| compound | symmetry | system | method | remark | result |
|---|---|---|---|---|---|
| Y2CBrCl | Cm | chemically ordered, R3m | r2SCAN+D3(BJ) | - | E − E(P1 ordering) 1.295 meV/atom |
| CdPb3Se4 | I4/mmm | - | HSE | - | ΔEf -0.6 eV atom⁻¹ |
| NiPdCo4 | P-6m2 | - | DFT-LDA | doubtful: it includes the strain energy of another functional's geometry | ΔEf 0.1 eV atom⁻¹ |
| CrAu3 | Pm-3m | -1% biaxial strain in the (001) plane | TM | - | electronic DOS in a window of about ±0.2 eV centered on the Fermi energy 0.449 states/eV per atom; average Fermi velocity 5.140 10⁵ m/s; spin polarization near EF 3.24 %; maximum local spin moment 3.785 μ_B |